Formula  Symmetry  System  Functional  Remark  Top optical phonon [cm-1]
Li3Sn  Fm-3m  3 GPa  AM05  without LO-TO splitting  425
HfSn2  Cmcm  (001) biaxial strain, ε = -2.25%  HISS  without LO-TO splitting  190